Simulation summary

With DFT-HSE06, we obtain for Ga1 La2 N3 [C2/c, #15] a density-of-states mass of the holes in HSE06 of 1.33 mₑ, a complexity factor of the holes in HSE06 of 1.5, a hole mass in HSE06, in the lightest direction of 0.50 mₑ, a hole mass in HSE06, in the heaviest direction of 2.40 mₑ, a least vertical distance from the holes' band to the next, near its edge, in HSE06 of 0.08 eV and an assured complexity factor of the holes in HSE06 of 1.5.
Calculations on B1 Be1 Mo2 [Amm2, #38] with DFT-r2SCAN yield a volume of 10.8 Å³/atom.
With DFT-r2SCAN, we obtain for Al3 Cu13 [P4/mmm, #123] a mean linear thermal expansion at 300 K in the full quasi-harmonic approximation by r2SCAN of 16.0 10⁻⁶/K and a share of the positive part of the expansion at 300 K that modes with a negative Grüneisen parameter cancel, by r2SCAN of 0.00 %.
With DFT-HSE06, we obtain for Mg5 O6 Zn1 [C2/m, #12] a lattice thermal conductivity in its best direction at 300 K by the Boltzmann equation in HSE06 of 18.46 W/(m K).
With DFT-HSE06, we obtain for Al1 Cd1 Sb1 Te1 [Pmn21, #31] a theoretical band gap of 1.75 eV.
With DFT-HSE06, we obtain for Ge1 Mg1 O6 Te1 [P312, #149] a theoretical least direct gap of 4.99 eV, a density of 5.47 g/cm³ and an energy above competing phases of -9 meV/atom.
With DFT-r2SCAN, we obtain for Hf4 Mn1 N2 [Cmcm, #63] a bulk modulus of 176 GPa.
Calculations on AgMn2(PO4)2 [P-1] with r2SCAN+U yield a largest atomic moment of 4.13 μB, a magnetisation of 0.64 T and a lead of parallel spins over the best other order of 3 meV per magnetic atom.
Calculations on the (101) facet of B1 Fe5 Ge2 [I4/mcm, #140] with DFT-r2SCAN yield a surface energy of 1.34 J/m2.
Calculations on Ba1 Cl4 Mg1 [I41/a, #88] with r2SCAN+rVV10 yield a shear modulus of 11.1 GPa and a Young's modulus of 29.9 GPa.
With DFT-r2SCAN, we obtain for Al1 Au1 La1 [Pnma, #62] a theoretical band gap of 0.00 eV.
With DFT-HSE06, we obtain for Bi5O7(NO3) [P21/c] a theoretical least direct gap of 3.98 eV.
With DFT-r2SCAN, we obtain for Ag1 F5 Na4 [Immm, #71] a density of 3.83 g/cm³, an energy above competing phases of 15 meV/atom and a cohesive energy of 3.74 eV/atom.
Calculations on Al3 Mn1 [P63/mmc, #194] with r2SCAN+rVV10 yield a largest atomic moment of 2.75 μB, a magnetisation of 0.48 T, a size of the spin polarisation at Fermi level of 25 % and a lead of parallel spins over the best other order of 4 meV per magnetic atom.
Calculations on CaSeO4 [I41/a] with r2SCAN+rVV10 yield a volume of 12.2 Å³/atom.
Calculations on C3 Ta1 Zr2 [Immm, #71] with r2SCAN, for the best-conducting or the mean polarisation (remark: above a zero of ε1 at 1.55 eV that is too damped to count) yield an energy of the lowest plasmon for the best-conducting or the mean polarisation of 17.00 eV.